DFT results

atom of nitrogen adsorbed on NH$_{2}$- and H-functionalized Si(100)-2×1 (one of each on every dimer, NH$_{2}$ groups aligned on the same side of the row), surface concentration 0.85E14 cm-2 / HSE06-D3//r2SCAN+rVV10 (remark: not checked against measurements; the gap nearly closes, so it's sensitive to the cell and method; a bond of the surface opens) / adsorption energy (negative if bound): -4.80 eV / energy of adsorption from half an isolated N$_{2}$ molecule: 0.10 eV
In(EtCp) adsorbed on α-cristobalite SiO2(101) with 4.9 single silanols per nm², intact molecule, surface coverage 0.61 nm^-2 / RPBE-D3//r2SCAN+rVV10 (remark: the same calculation in r2SCAN+rVV10 missed its lab check) / adsorption energy (negative if bound): -0.69 eV
atomic Cl adsorbed on Si-terminated CoSi2(111) precovered with 8.1 Cl per nm², 1.12 nm² surface supercell / r2SCAN+rVV10//rev-vdW-DF2 (remark: the same calculation in rev-vdW-DF2 missed its lab check on clean surfaces; the surface itself rearranges) / adsorption energy E$_{ads}$ (negative = bound): -1.68 eV / adsorption energy relative to that on the clean surface (positive = destabilized): 1.68 eV
atomic S adsorbed on bare Cu(111), coverage 1.14 per nm² / rev-vdW-DF2 (remark: the same calculation in r2SCAN+rVV10 missed its lab check) / adsorption energy (negative if bound): -4.54 eV
1,2,4-triazole adsorbed on bare RuO2(110), coverage 0.85 per nm², intact / r2SCAN+rVV10 (remark: this method missed its lab check; the slab's magnetism is unchecked; the slab's magnetism is probably much exaggerated) / adsorption energy (negative if bound): -2.17 eV
SiH$_{2}$/hydroxylated anatase TiO$_{2}$(001), terminal OH density 4.7 nm⁻², intact molecule, surface coverage 0.78 nm^-2 / r2SCAN+rVV10 (remark: not checked against measurements; the gap nearly closes, so it's sensitive to the cell and method; the real surface's reconstruction is left out; a bond of the surface opens) / adsorption energy (negative if bound): -4.37 eV
Mo(110) with adsorbed Al(CH$_{3}$)$_{2}$Cl / optB88-vdW//rev-vdW-DF2 (remark: the same calculation in rev-vdW-DF2 missed its lab check; some starts fell apart, so it may be short-lived) / adsorption energy E$_{ads}$ (negative = bound): -1.96 eV / formation energy relative to Al(s), CH$_{4}$(g), HCl(g) and H$_{2}$(g): -2.03 eV
atomic Cl adsorbed on bare diamond(100), with symmetric dimers (2×1), coverage 0.99 per nm² / RPBE-D3//r2SCAN+rVV10 (remark: the same calculation in r2SCAN+rVV10 missed its lab check) / adsorption energy (negative if bound): -3.03 eV / energy of adsorption from half an isolated Cl$_{2}$ molecule: -1.74 eV
AlMe2Cl adsorbed on GaN(10-10), with one OH on each top Ga and one H on each top N, coverage 1.01 per nm², intact / HSE06-D3//r2SCAN+rVV10 (remark: not checked against measurements; counts from the monomer, though the vapour can be largely dimers) / adsorption energy (negative if bound): -1.99 eV
HfF4 adsorbed on bare α-MoO3(010), coverage 0.77 per nm², intact / RPBE-D3//r2SCAN+rVV10 (remark: not checked against measurements) / adsorption energy (negative if bound): -0.35 eV
B$_{2}$H$_{6}$ on H-precovered Ru(0001) at one monolayer, H in fcc hollows, intact molecule, surface coverage 0.99 nm^-2 / rev-vdW-DF2 (remark: not checked against measurements) / adsorption energy (negative if bound): -0.23 eV
CF2 adsorbed on hydroxylated wurtzite ZnO(0001), with 5.6 bridging OH per nm², coverage 0.92 per nm², intact / HSE06-D3//r2SCAN+rVV10 (remark: not checked against measurements; the slab has an unscreened polarization field; at best metastable, as a reacted form is lower in r2SCAN+rVV10; a bond of the surface opens) / adsorption energy (negative if bound): -2.39 eV
SiF4 adsorbed on Co/Si-terminated CoSi(100) / RPBE//rev-vdW-DF2 (remark: the same calculation in rev-vdW-DF2 missed its lab check) / adsorption energy E$_{ads}$ (negative = bound): 0.11 eV / formation energy relative to HF(g), SiH$_{4}$(g) and H$_{2}$(g): -4.52 eV
Pt(acac)2 adsorbed on Si-terminated PtSi(011) (axes b < a < c), acac: acetylacetonate / r2SCAN+rVV10//rev-vdW-DF2 (remark: the same calculation in rev-vdW-DF2 missed its lab check) / adsorption energy E$_{ads}$ (negative = bound): -2.62 eV / formation energy relative to Pt(s), CH$_{4}$(g), H$_{2}$O(g) and H$_{2}$(g): 11.13 eV
SiF$_{2}$ adsorbed on the hydroxylated monoclinic HfO$_{2}$ (-111) surface (2.3 terminal OH/nm² and 2.3 bridging OH/nm²), intact molecule, surface coverage 0.76 nm^-2 / ωB97M-V//r2SCAN+rVV10 (remark: not checked against measurements) / adsorption energy (negative if bound): -2.08 eV
(3-dimethylaminopropyl)dimethylindium adsorbed on fluorinated bixbyite In2O3(111), with 10.1 F per nm², coverage 0.56 per nm², intact / rev-vdW-DF2//r2SCAN+rVV10 (remark: not checked against measurements; partly dissociated, with a bond stretched by over 18%; one of several forms of this termination; a bond of the surface opens) / adsorption energy (negative if bound): -2.17 eV
AlH$_{3}$ adsorbate on the Al/Rh-terminated RhAl(110) facet / RPBE//rev-vdW-DF2 (remark: the same calculation in rev-vdW-DF2 missed its lab check) / adsorption energy E$_{ads}$ (negative = bound): -2.74 eV / E$_{f}$ relative to Al(s) and H$_{2}$(g): -1.45 eV
cyclo[C(CH2CH3)CH2CH2CH2CH] adsorbed on Ni/Si-terminated NiSi(010) (axes b < a < c) / RPBE//rev-vdW-DF2 (remark: the same calculation in rev-vdW-DF2 missed its lab check) / adsorption energy E$_{ads}$ (negative = bound): -0.39 eV / formation energy relative to CH$_{4}$(g) and H$_{2}$(g): 6.41 eV
H2 adsorbed on Si0.5Ge0.5(100)-(2×1), with one H on each dimer atom, coverage 0.82 per nm², intact / ωB97M-V//r2SCAN+rVV10 (remark: not checked against measurements; has an imaginary mode, so may not be a minimum; one random arrangement of the alloy) / adsorption energy (negative if bound): -0.09 eV
SiMe3(NMe2) adsorbed on bare bixbyite Y2O3(111), intact molecule, surface coverage 0.52 nm^-2 / r2SCAN+rVV10 (remark: not checked against measurements) / adsorption energy (negative if bound): -1.36 eV
atomic F adsorbed on AlN(10-10), with one F on each top Al and one H on each top N, surface concentration 1.08E14 cm-2 / ωB97M-V//r2SCAN+rVV10 (remark: not checked against measurements; a bond of the surface opens) / adsorption energy (negative if bound): -1.59 eV / energy of adsorption from half an isolated F$_{2}$ molecule: -0.77 eV
O$_{2}$ adspecies on the Si termination of tetragonal MoSi$_{2}$(112) / RPBE//rev-vdW-DF2 (remark: the same calculation in rev-vdW-DF2 missed its lab check; the surface itself rearranges; some starts fell apart, so it may be short-lived) / adsorption energy E$_{ads}$ (negative = bound): -1.65 eV / formation energy relative to H$_{2}$O(g) and H$_{2}$(g): 3.07 eV
BuOH adsorbed on amorphous Al2O3 with 7.2 OH per nm², intact molecule, surface coverage 0.90 nm^-2 / rev-vdW-DF2//r2SCAN+rVV10 (remark: not checked against measurements; one small patch, and a learned potential made the glass; the surface is metastable, as it has a lower form) / adsorption energy (negative if bound): -1.19 eV
NH$_{3}$ on (2×2)-reconstructed InP(100) with one H per surface P dimer, intact molecule, surface coverage 0.72 nm^-2 / RPBE-D3//r2SCAN+rVV10 (remark: not checked against measurements) / adsorption energy (negative if bound): -0.40 eV